Calculated properties

Compound & Symmetry & Method & Theoretical min. direct gap [eV] \\
\hline
CuTeSeCl & #14 & HSE06+D3 & 2.118 \\